amorphous Ga2O3, Ga atom (neighbours O at 1.82, 1.83 and 1.93 Å; nearest metal Ga at 2.90 Å; 2.63 Å from the defect) with the most spin in its sphere at interstitial H (charge 0; as a hydroxyl; nearest metals Ga at 2.4 Å, Ga at 2.6 Å, Ga at 2.6 Å, Ga at 3.2 Å and Ga at 3.2 Å); HSE06 on r2SCAN geometries (remark: not checked against measurements; a learned potential made the glass; this method's Ga and In couplings were 30 to 70% too small in two measured radicals; the isotropic part lacks core polarization; this form is never the stable one in HSE06); isotropic ⁶⁹Ga hyperfine coupling: 2513 MHz; principal ⁶⁹Ga hyperfine value (smallest in size): 2436 MHz; principal ⁶⁹Ga hyperfine value (middle in size): 2439 MHz; principal ⁶⁹Ga hyperfine value (largest in size): 2663 MHz
amorphous InGaZnO4 with a low mass density of 5.53 g cm⁻³, Ga atom (neighbours O at 1.83, 1.87 and 1.88 Å; H at 1.66 Å; nearest metal Ga at 2.95 Å; 1.66 Å from the defect) at an O vacancy holding one H (charge 0; as H on metal; the missing O was bonded to 1 In, 1 Ga and 2 Zn; nearest metals Ga at 1.9 Å, Zn at 2.0 Å, In at 2.2 Å, Zn at 2.7 Å and Ga at 3.5 Å); HSE06 on r2SCAN geometries (remark: not checked against measurements; a learned potential made the glass; it may ionize in a larger cell; this method's Ga and In couplings were 30 to 70% too small in two measured radicals; the isotropic part lacks core polarization; this form is never the stable one in HSE06); isotropic ⁶⁹Ga hyperfine coupling: 124 MHz; principal ⁶⁹Ga hyperfine value (smallest in size): 118 MHz; principal ⁶⁹Ga hyperfine value (middle in size): 119 MHz; principal ⁶⁹Ga hyperfine value (largest in size): 136 MHz